Computed values

r2SCAN meta-GGA predicts that zirconium gold germanide (ZrAuGe) [Pnma] has a cell volume per atom of 18.2 A^3/atom.
r2SCAN meta-GGA gives the Nd-Pd-Cd compound NdPdCd2 [Cmcm] a cell volume per atom of 22.5 A^3/atom.
r2SCAN+U predicts that SrCuPuO5 [C2/c] has a shortest Cu–O bond length of 1.87 Å, a shortest Pu–O bond length of 1.93 Å and a shortest Sr–O bond length of 2.46 Å.
r2SCAN meta-GGA gives calcium nickel germanide (CaNi5Ge3) [P4/mbm] an average Bader charge of Ca of 1.41 e, an average Bader charge of Ni of -0.15 e and an average Bader charge of Ge of -0.21 e.
r2SCAN meta-GGA predicts that CaNiRuAs2 [I-4m2] has an EFG V_zz (Ca) of -0.51 ×10²¹ V/m², a η_Q(Ca) of 0.00, a Ca NQCC (absolute value) of 0.499 MHz, a highest ν_NQR(Ca) of 0.107 MHz, an EFG V_zz (Ni) of 0.69 ×10²¹ V/m² and a η_Q(Ni) of 0.00.
r2SCAN+SOC gives sulvanite-type Cu3TaSe4 a valence-band spin-orbit splitting Δ_SO of 0.050 eV, a valence-band spin splitting of 0.00 meV, a magnitude of the conduction-band spin splitting of 16 meV and a conduction-band spin-splitting coefficient α of 0.28 eV Å.
r2SCAN meta-GGA gives Ca2Ir4AlSi3 [P-4m2] an electronic DOS at the Fermi energy of 0.36 per eV per atom.
HSE06 hybrid DFT gives Ba2GeIr3O12 [R-3m] a calculated bandgap of 0.00 eV.
r2SCAN meta-GGA gives Ta9O21(PO4) [I-4] a modulus of rigidity (G) of 88.5 GPa, a Young's modulus (Y) of 231 GPa, a transverse contraction ratio of 0.31, a density ρ of 7.32 g/cm3, a bulk modulus (K) of 198 GPa and an A^U of 1.6.
r2SCAN meta-GGA gives Pt6AgAuB2 [P6/mmm] an electronic DOS at the Fermi energy of 0.35 per eV per atom.
r2SCAN meta-GGA gives the Mg-Pd compound Mg8Pd [I4/mmm] a ⟨V_Bader⟩(Mg) of 14.9 Å³ and a ⟨V_Bader⟩(Pd) of 55.9 Å³.
r2SCAN meta-GGA gives the Mg-Ni-Pd compound Mg4NiPd2 [R-3m] an interband ε_2 at 3 eV of 6.7 and an interband ε_2 at 5 eV of 3.2.